1. regular Si atom (as a self-trapping site) near the interface of SiO2 on Si(110), within a-SiO2, 4.0 Å beyond interface 2, first shell of 4 O: HSE06 (remark: one site in one model; shallow levels aren't counted) stable defect charge state q from VBM to CBM of Si 0.00 e